Simulation summary

Calculations on Eu2NiIn8 in P4/mmm with PBE+U yield an a of 4.706 angstrom and a unit-cell edge length c of 12.54 angstrom.